DFT results

V2W5, (001) film, about 14 Å thick ({310} on the underlying cubic axes), with Cr for the outermost W by PBEsol → net magnetization 0.1 μB per atom
Ni5Al2Ge [C2/m], Si substituting for Ge, 1 in 4 by PBEsol → density of states N(E) averaged over approximately E_F ± 0.4 eV 0.579 states/eV per atom
CrMnRuAs [F-43m] by PBEsol (remark: doubtful) → Debye temperature from elastic constants 417.1 K
RbK2OsO4 (1 0 0) surface [I-4m2], film 9.5 angstroms in thickness by HSE06 → net magnetization 0.1 μB per atom
ScOI, two-dimensional structure by TASK → IP 6.1 eV
ScOCl [Pmmn], sheet, 2 layers by r2SCAN+D3(BJ) → IP 8.7 eV
SiTe [C2], two-dimensional structure, 2L by r2SCAN+rVV10 → conduction band minimum below the vacuum level 3.7 eV
Na2CrO4 [I-42m], (100) surface, 8.3 Å film by r2SCAN+rVV10 → IP 7.2 eV